Calculated properties

hexagonal MoSeTe in P6_3mc, two-dimensional (2D) nanosheet, 4 ML by rev-vdW-DF2 (remark: doubtful) → vacuum work function 3.69 eV
silicon monotelluride, two-dimensional (2D) nanosheet by r2SCAN → E_vac − E_CBM 3.91 eV
ZnMoO4 in P2/c, (110) surface, 3.6 Å film by PET-OMAD-S (machine-learned potential) → specific surface energy 0.61 J m-2
cubic SrSnF6 in Fm-3m, (0 0 1) surface, 17.5 Å thick by PBEsol+D3(BJ) → E_vac − E_CBM 4.23 eV
HfAg3 in P4/nmm, (100) surface, 9.6 Å film by optB88-vdW → vacuum work function 3.67 eV
MgAg2Cu, (110) thin film, approximately 11 Å thick, with Cd on the outermost Ag sites by PBEsol → N(E) within ~0.2 eV of EF 0.368 states/eV per atom
monoclinic La8Ag2Al in C2/m by PBEsol → lowest q = 0 optical phonon frequency ν_opt (minus sign if imaginary) 27.80 cm⁻¹
Mg2MnIr5B2 in P4/mbm, Ru substituting for Ir (4-fold site), 1 in 20 by PBEsol (remark: not the ground state) → substitution energy 0.33 eV